Simulation summary

formula, symmetry, system, theory, remark, result
tetragonal AuInSe₂, P-4m2, -, rSCAN, doubtful: it includes the strain energy of another functional's geometry, formation energy -0.37 eV/atom
rhombohedral ordered W₀.₅Mo₀.₅S₂, R3m, -2.4% (0001) biaxial strain, PBE+D3(BJ), -, "mh* (harmonic average over directions) 0.794 m_0; strain energy 19.29 meV per atom; average in-plane normal stress (+ tensile, − compressive) -7.606 GPa"
trigonal Al₃NSb₂, P3m1, -2.4% (0001) biaxial strain, PBE, -, volume 22.2 Å^3/atom
TaRe, Cmmm, -, r2SCAN, -, electronic DOS in a window of about ±0.2 eV centered on the Fermi energy 0.463 states/eV per atom; avg. Fermi velocity vF 7.163 10⁵ m/s
CrPSe4, -, "sheet, -2.4% biaxial strain in its plane", PBEsol, -, E_vac − E_CBM 4.98 eV
FeAl, Pm-3m, "+2% uniaxial strain along [001], other dimensions held", RPBE, -, net magnetic moment μ 0.38 Bohr magnetons per atom
Na5LiS6, Amm2, at 2 GPa, PBE, -, computed band gap 0.68 eV
trigonal ordered NbGe₀.₅Sn₀.₅, P3m1, -, PET-OMat-S (machine-learned potential), -, volume 21.0 Å^3/atom
orthorhombic ordered Cu₃Sn₀.₅Ge₀.₅, Pmm2, -, PBEsol, -, electronic DOS in a window of about ±0.2 eV centered on the Fermi energy 0.258 states/eV per atom
NbS₂Cl₂, -, two-dimensional (2D) nanosheet, rSCAN, -, ionization potential (IP) 5.99 eV
rhombohedral SbGaSeTe₂, R3m, -, PBE, -, electronic DOS in a window of about ±0.2 eV centered on the Fermi energy 0.175 states/eV per atom
trigonal Mg₂CdPAs, P3m1, -1.2% (0001) biaxial strain, r2SCAN+D4, -, computed minimum direct energy gap 1.139 eV
orthorhombic Ba₂SrTi₃O₉, Pmm2, +3% shear deformation between [100] and [001], SevenNet-0 (machine-learned potential), "doubtful: the cells may differ in a second way, such as a distortion that only some of them made, so their differences needn't come from the stated change", strain energy 2.511 meV per atom; shearing stress 2.245 GPa
B2 LuAu, Pm-3m, +3% biaxial strain in the (001) plane, LDA, -, avg. Fermi velocity vF 6.800 10⁵ m/s
trigonal Ag₂CuBi, P3m1, -, PBE, -, formation energy 0.25 eV/atom
AlSc3O6, R3, +3% uniaxial strain along [0001], PBE, -, strain energy 6.339 meV per atom; σ_uniaxial (tensile > 0) 6.355 GPa